Simulation summary

We ran PBEsol+DMFT on LaNiO3 in Imma and found that its largest lasting moment of a d shell in the paramagnet is 0.530 μB, its largest instantaneous moment of a d shell is 1.341 μB and its mass enhancement of the quasiparticles is 2.601.